Simulation summary

[G0W0@r2SCAN] PdZrS2 (P3m1, no. 156): N_v*K* (electrons, G_0W_0) = 2.9, m_e* (G0W0, lightest direction) = 0.99 m₀, maximum eigenvalue of the G0W0 electron effective mass tensor = 2.40 m₀, assured G₀W₀ conduction-band complexity factor = 2.8, assured G0W0 electron DOS effective mass = 2.45 m₀
[G0W0@r2SCAN] zirconium diselenide (ZrSe2) (R-3m, no. 166): N_v*K* (electrons, G_0W_0) = 4.7, m_e* (G0W0, lightest direction) = 0.37 m₀, maximum eigenvalue of the G0W0 electron effective mass tensor = 0.74 m₀, assured G₀W₀ conduction-band complexity factor = 4.7, assured G0W0 electron DOS effective mass = 1.25 m₀
[G0W0@r2SCAN] NaSc2PS2 (P-3m1): N_v*K* (electrons, G_0W_0) = 5.1, m_e* (G0W0, lightest direction) = 0.38 m₀, maximum eigenvalue of the G0W0 electron effective mass tensor = 0.90 m₀, assured G₀W₀ conduction-band complexity factor = 5.1, assured G0W0 electron DOS effective mass = 1.41 m₀
[G0W0@r2SCAN] KNbS2 (P63/mmc): N_v*K* (electrons, G_0W_0) = 10.3, m_e* (G0W0, lightest direction) = 0.34 m₀, maximum eigenvalue of the G0W0 electron effective mass tensor = 16.42 m₀, assured G₀W₀ conduction-band complexity factor = 10.1, assured G0W0 electron DOS effective mass = 2.34 m₀
[G0W0@r2SCAN] Ca3V2O8 (C2/m): N_v*K* (electrons, G_0W_0) = 1.9, m_e* (G0W0, lightest direction) = 1.65 m₀, maximum eigenvalue of the G0W0 electron effective mass tensor = 2.47 m₀, assured G₀W₀ conduction-band complexity factor = 1.8, assured G0W0 electron DOS effective mass = 3.15 m₀